- isolated neutral Hf–Tl atom pair, state: lowest found, energy reference: free atoms: scalar-relativistic CCSD(T) (remark: not checked against measurements; lacks spin-orbit coupling, which matters here; less sure, as one determinant describes the pair poorly) interaction energy (1.6 Å apart) 27.66 eV